Computed values

zinc-blende SiGe, H<sub>i</sub>-O<sub>i</sub> complex, atomically ordered alloy, net magnetization 1 μB/cell (q = 0), 0 μB/cell (q = -1)
functional: r2SCAN meta-GGA
remark: one charge is never the lowest (negative U); such values missed their lab check
ħΩ (charge 0, 0/-1 configuration coordinate): 15 meV
Franck–Condon shift d<sub>FC</sub> in charge state -1, from the geometry of charge state 0: 0.43 eV
Huang-Rhys parameter for charge state -1, from the relaxed geometry of charge state 0: 18
ħΩ (charge -1, 0/-1 configuration coordinate): 23 meV

TiN(111) slab capped by a complete layer of NH in place of the next N plane, Cl atom (in Cl2Ti; bonded to Ti; accepting an H bond from N; one of 2 alike) of the adsorbed product of the step N-TiCl3* + H → N-TiCl2* + HCl (earlier: TiCl4 binds at N-H and loses Cl as HCl), θ = 1.08 nm⁻²
functional: PBEsol ΔSCF on r2SCAN+rVV10 geometries
remark: not checked against measurements; an idealized termination; the product may have lower forms
Cl 2p3/2 binding energy shift relative to Cl bonded to Ti in gas-phase TiCl<sub>4</sub> (work function of the adsorbate-free surface added): -5.13 eV

MoC (space group No. 187), vacancy-assisted Mg migration, substituting for Mo, as a complex with a vacant Mo site
functional: PBEsol on r2SCAN geometries
remark: not checked against measurements
solute–vacancy binding enthalpy at 0 K (positive when the pair is bound): 0.56 eV

a-InGaZnO (In:Ga:Zn = 2:1:3), Zn atom (bonded to 3 O; to 4 O without the defect; 1.88 Å from the defect) at an O vacancy (charge 0; the missing O was bonded to 2 In, 1 Ga and 1 Zn; nearest metals In at 1.7 Å, Zn at 1.9 Å, Ga at 2.1 Å, In at 2.7 Å and Zn at 3.7 Å)
functional: LAK on r2SCAN geometries
remark: such values missed their lab check; a learned potential made the glass
⁶⁷Zn quadrupole coupling C_Q (eQV_zz/h): 20.9 MHz

reaction AlH(CH3)2* → Al(CH3)2* + H* on Al-terminated RuAl(100) precovered with 1.9 dmbd per nm², 1.61 nm² cell, dmbd: 2,3-dimethylbutadiene
functional: harmonic transition-state theory on r2SCAN+rVV10//rev-vdW-DF2
remark: the same calculation in rev-vdW-DF2 missed its lab check on clean surfaces' barriers
log10(k<sub>f</sub>/s⁻¹) at 200 °C: 0.0
log10(k<sub>f</sub>/s⁻¹) at 300 °C: 2.4
log10(k<sub>f</sub>/s⁻¹) at 400 °C: 4.1
base-10 logarithm of the reaction probability per incident gas molecule at 300 °C, if not blocked by the layer: -0.1

antipolar Pbca phase of ZrO<sub>2</sub> with Si and Ce substituted on 3.12% and 3.12% of the cation sites, respectively, unstressed, disorder represented by a single Zr<sub>30</sub>SiCeO<sub>64</sub> quasirandom cell
functional: r2SCAN+rVV10
effective coordination number around O: 3.3
mean bond length at O sites: 2.126 angstrom

HfZrO<sub>4</sub> (space group No. 7), Ga<sub>Hf</sub>-V<sub>O</sub> complex, O site, CN = 2 Hf + 1 Zr, ⟨d⟩ = 2.11 Å, M = 1 μB (q = +2) and 0 μB (q = +1)
functional: DD-r2SCAN
remark: such values missed their lab check
vertical emission energy for radiative electron capture at charge state +2: 3.89 eV

F⁻/NH<sub>4</sub>⁺ etching of the Ge-H bond of the GeH<sub>2</sub>(SiH<sub>3</sub>)-H cluster (model for SiGe) in water, 3 additional explicit water molecules, 1 M preassociated etchant, direct pathway without adduct formation
functional: r2SCAN-D4/SMD//B3LYP-D4
remark: this method missed its lab check; the change with temperature is unreliable; ωB97M-V's barriers for Ge and SiGe are far above those from measured etch rates
common logarithm of the transition-state theory (TST) rate per bond per second with 1 molar pre-associated etchant at 80 °C: -7.5

amorphous oxide of In and Ga in the atomic ratio 1:5, O atom (bonded to 3 Ga; 3.62 Å from the defect) at interstitial H (charge +1; as a hydroxyl; nearest metals Ga at 2.3 Å, In at 2.4 Å, Ga at 2.5 Å, In at 2.7 Å and Ga at 2.8 Å)
functional: LAK on r2SCAN geometries
remark: such values missed their lab check; a learned potential made the glass; the sign means little, as η is near 1
C_Q(¹⁷O): -4.64 MHz

TaN (space group No. 189), vacancy-assisted Ru migration, substituting for Ta, as a complex with a vacant Ta site
functional: RPBE on r2SCAN geometries
remark: not checked against measurements; activation energies built on it missed their lab check
activation energy for migration in the [001] direction: 3.20 eV
upper-bound activation energy for migration in three dimensions: 4.42 eV
energy of the highest solute–vacancy exchange transition state above the lowest-energy solute–vacancy pair: 1.59 eV

InGaZnO4 (space group P2/m), Tc on Ga's site, Ga and Zn ordered in rows, charge +1, spin 3/2, about Cs symmetry, nucleus: O with 1 Tc at 1.89 Å and 2 Zn at 2.02 Å, 1.89 Å from the atom with the most spin
functional: HSE06 hybrid DFT
PAW-sphere p spin population of the atom: 0.077 electrons

a-InGaZnO (In:Ga:Zn = 10:1:1), O atom (neighbours In at 2.07 Å (which has 4 O), In at 2.14 Å (5 O), In at 2.17 Å (5 O); 2.42 Å from the defect) at an O vacancy (charge 0; the missing O was bonded to 4 In; nearest metals In at 1.8 Å, In at 2.0 Å, In at 2.4 Å, In at 2.7 Å and In at 3.9 Å)
functional: r2SCAN with a full core hole
remark: such values missed their lab check; a learned potential made the glass
O K-edge XAS onset shift vs. the same atom in the defect-free structure: -0.40 eV
shift in the center of gravity of the O K-edge absorption relative to the same atom without the defect: -0.26 eV

bromine transfer from adsorbed SiH<sub>2</sub>Br to the Si-terminated HfSi(210) surface (b < c < a setting) to form adsorbed SiH<sub>2</sub>
functional: r2SCAN+rVV10//rev-vdW-DF2
remark: not checked against measurements
reaction energy relative to isolated adsorbed species, without coadsorbate interactions: -0.38 eV

iodine transfer from adsorbed SiIN(C(CH<sub>3</sub>)(NCH<sub>3</sub>))(CH<sub>3</sub>) to the Co/Si-terminated CoSi<sub>2</sub>(110) surface leaving adsorbed SiN(C(CH<sub>3</sub>)(NCH<sub>3</sub>))(CH<sub>3</sub>)
functional: rev-vdW-DF2
remark: the barrier may be too low, as DFT didn't follow the whole path
Si-I separation at the saddle point for the dissociating bond: 3.35 angstrom
imaginary frequency of the transition state (magnitude, rigid slab): 11 1/cm
net Bader charge of the adsorbate at the transition state: -1.17 e
E<sub>ZPE</sub>(TS) − E<sub>ZPE</sub>(IS): -0.02 eV

α-quartz GeO<sub>2</sub> (space group No. 152), Y<sub>Ge</sub>-H<sub>i</sub> complex, charge 0, C1 symmetry, atom: the defect's H, with 1 O as neighbours
functional: r2SCAN meta-GGA
highest single-atom vibrational wavenumber with all other atoms frozen: 3335 1/cm
single-atom vibrational frequency along the axis of intermediate stiffness with all other atoms frozen: 1097 1/cm
Einstein wavenumber along the softest principal axis (all other atoms fixed): 579 1/cm

SiF<sub>3</sub>-CH<sub>2</sub>NH<sub>2</sub> cluster (modelling a low-k film, as deposited or after a plasma) undergoing Si-C bond cleavage by F⁻ in water, associative pathway, 3 additional explicit waters, etchant concentration 1 mol/L
functional: r2SCAN-D4/SMD//B3LYP-D4
remark: this method missed its lab check
Gibbs free energy barrier at 25 °C (largest rise from the reactants or any preceding minimum): 108.1 kJ/mol
per-bond log10 TST rate (rate in s⁻¹) for 1 M etchant at T = 25 °C: -6.1

RuSi (space group No. 221), relaxed [111] tensile loading at a fixed hydrostatic pressure of 8 GPa, with the pressurized crystal as the stress and strain reference
functional: r2SCAN meta-GGA
remark: past the first instability in r2SCAN
volume change at 10% tensile strain: 3.8 %
volume change at 12.5% tensile strain: 4.8 %
volume change at 15% tensile strain: 5.9 %
volume change at 17.5% tensile strain: 6.8 %
volume change at 20% tensile strain: 7.8 %
volume change at 22.5% tensile strain: 8.8 %

α-quartz SiO<sub>2</sub>(10-10) with 7.6 × 10¹⁴ vicinal silanols cm⁻², etch step (*O)3SiF + HCl(g) → (*O)2SiClF + *OH (HCl breaking the Si-O back bond), periodic slab with a lateral area of 1.31 nm²
functional: r2SCAN+rVV10
μ<sub>⊥</sub>(products adsorbed) − μ<sub>⊥</sub>(initial surface) per cell, positive toward the vacuum: -0.11 e Å

Hf<sub>0.5</sub>Zr<sub>0.5</sub>O<sub>2</sub>:(Sc,H) in the polar Pca2₁ phase, 3.12% cation-site Sc and 1.56% anion-site H, stress-free, one Zr<sub>16</sub>Hf<sub>15</sub>ScO<sub>63</sub>H SQS, most favourable unconstrained ferroelectric reversal path identified in a cell of 32 f.u.
functional: DFT-LDA
remark: not checked against measurements
energy barrier for polarization reversal: 53.1 meV per formula unit

first transition state in the aqueous cleavage of the Si-O bond of Si(OH)2-O in the ring Si(OH)2O(SiH2O)3 (a cluster model of SiO2) by H2PO4⁻, 3 further explicit waters, etchant at 1 mol/L, associative path; at this point: Si-O forms
functional: B3LYP-D4/C-PCM
Si–O distance to the leaving group: 1.647 angstrom
magnitude of the imaginary frequency ν‡: 120 1/cm
Si···O distance for the bond being formed: 2.253 angstrom
entering group–reaction centre–leaving group angle: 81 °

O<sub>2</sub> adsorbed on the bare a-HfO<sub>2</sub> surface (a = amorphous), non-dissociative adsorption, θ = 0.84 nm⁻²
functional: HSE06-D3//r2SCAN+rVV10
remark: not checked against measurements; one small patch, and a learned potential made the glass
E<sub>ads</sub> (negative for stable adsorption): -0.26 eV

amorphous In-Ga oxide (In:Ga = 1:2), O atom (bonded to 1 In and 2 Ga; 2.90 Å from the defect) at interstitial H (charge +1; as a hydroxyl; nearest metals Ga at 2.3 Å, Ga at 2.4 Å, In at 2.5 Å, Ga at 3.0 Å and In at 3.0 Å)
functional: r2SCAN meta-GGA
remark: not checked against measurements; a learned potential made the glass; without the cell's charged background, about 0.2 eV higher per unit of positive charge; with the core hole its sign may differ
initial-state O 1s core-level binding energy shift relative to the O average in the defect-free film: -0.42 eV
initial-state O 1s core-level binding energy shift relative to the same atom in the defect-free structure: 0.18 eV

initially clean buckled-dimer Si(100)-p(2×2) with 13.5 F atoms added per nm², one impact of a neutral 50 eV Ar atom, normal incidence, aimed 0.1 Å from the highest Si atom, on a line passing 1.30 Å from F 0.8 Å above the top and 1.50 Å from F 0.6 Å above the top, slab at 0 K, depth measured below the host's highest atom, negative above it
functional: r2SCAN molecular dynamics
remark: the slab is thin for this impact; one trajectory, not a mean
depth coordinate of the projectile at time 44.6 fs: -1.22 angstrom
depth coordinate of the projectile at time 66.6 fs: -1.71 angstrom
depth coordinate of the projectile at time 87.7 fs: -2.30 angstrom
depth coordinate of the projectile at time 108.7 fs: -2.91 angstrom

amorphous In-Ga-Zn oxide (In:Ga:Zn = 1:1:2), In atom (neighbours O at 2.11, 2.16 and 2.18 Å; H at 2.05 Å; nearest metal Zn at 2.78 Å; 1.63 Å from the defect) with the most spin in its sphere at an O vacancy holding one H (charge 0; as H on metal; the missing O was bonded to 1 In, 1 Ga and 2 Zn; nearest metals In at 1.6 Å, Zn at 2.3 Å, Zn at 2.4 Å, Ga at 2.4 Å and Ga at 3.5 Å)
functional: r2SCAN meta-GGA
remark: a learned potential made the glass; this form is never the stable one in HSE06
N<sub>s</sub>↑ − N<sub>s</sub>↓ in the atom's PAW sphere: 0.117 electrons
atomic p spin population (PAW sphere): 0.059 electrons
d-orbital spin population in the atom's PAW sphere: 0.006 electrons

wurtzite Al<sub>0.75</sub>Sc<sub>0.25</sub>N with silicon substituted on 6.25% of cation sites and a compensating cation-vacancy concentration of 2.08% of cation sites, (0001) film, in-plane biaxial strain -1%, a single quasi-random Al<sub>32</sub>Sc<sub>12</sub>Si<sub>3</sub>N<sub>48</sub> configuration, best (lowest) unconstrained path found for reversing P in 48 f.u.
functional: r2SCAN meta-GGA
remark: not checked against measurements
energy barrier for polarization reversal: 68.0 meV per formula unit

HfN (space group No. 225), Ru replacing Hf at the metal-centered coherent twin boundary (cations on the twin plane), (111),
functional: PBEsol on r2SCAN geometries
remark: not checked against measurements; the reference site may not be converged; a lower structure may be missing
segregation energy at the site closest to the fault plane (negative = bound): -0.426 eV

diamond:Ga (Fd-3m host, 0.781% Ga occupancy of the C sites, 1.4×10²¹ dopants per cm³), regularly spaced neutral dopants, constrained to the pristine r2SCAN cell
functional: r2SCAN meta-GGA
mean lattice strain Δa/a on cell relaxation: 0.506 %
linear lattice strain per unit dopant concentration: 3.65 Å3

nitrogen on the oxygen site with added hydrogen near the interface of a-Al<sub>2</sub>O<sub>3</sub> on a-InGaZnO<sub>4</sub>, d<sub>int</sub> = 6.6 Å (in a-InGaZnO<sub>4</sub>, from interface #2)
functional: HSE06 hybrid DFT
remark: one site in one model; the passivant doesn't stay bonded at the defect; includes a wider rearrangement of the stack; not checked against measurements
hydrogen binding energy (positive when bound, relative to the free atom) for a charge-conserving reaction at q = 0: 4.91 eV

substitutional Cl on the O site in amorphous In-Zn-O (In:Zn = 1:2), site-averaged
functional: HSE06 (relaxed in HSE06) + transition-state theory with r2SCAN prefactors
remark: a learned potential made the glass; not checked against measurements; a lower hop is often missed; one hop doesn't show how mobile it is
log₁₀ of the minimum-barrier Cl site-to-site hop rate (per s), charge +1, at 100 °C: -13.3
log₁₀ of the minimum-barrier Cl site-to-site hop rate (per s), charge +1, at 250 °C: -5.8
log₁₀ of the minimum-barrier Cl site-to-site hop rate (per s), charge +1, at 400 °C: -1.6

wurtzite GaN with Zn on 16.7% of the cation sites and Si on 16.7% of the cation sites, (0001) film at -2% biaxial strain, one quasi-random Ga32Zn8Si8N48 cell, uniform polarization reversal through the layered hexagonal structure
functional: r2SCAN+rVV10
remark: this method missed its lab check; real films switch at far lower fields
intrinsic coercive field for forward switching, from the steepest slope of the energy path: 53.5 MV/cm
intrinsic coercive field for backward switching, from the steepest slope of the energy path: 55.5 MV/cm

single Cr atom on unsupported pristine trigonal-prismatic (1H) monolayer WSe<sub>2</sub> at 6% equibiaxial tensile strain, transition-state structure for through-plane migration across the sheet
functional: r2SCAN+rVV10
remark: the top is a crossing of two electronic states
deformation energy, E<sub>def</sub>, of the 2D sheet: 1.78 eV

4H-SiC(0001) with H on all other sites, reaction H(g) + CH3* → CH2* + H2(g) (abstraction by a radical) at a surface Si atom, H on an adjacent Si, 0.98 nm² surface cell
functional: ωB97M-V//r2SCAN+rVV10 with a CCSD(T) cluster correction
remark: not checked against measurements
reactant adsorption energy (negative if bound): 0.02 eV
reaction energy ΔE, separated reactants → separated products: -0.10 eV
reaction energy from separated reactants to adsorbed products, before desorption: -0.15 eV
desorption energy E<sub>des</sub> (gaseous product): 0.05 eV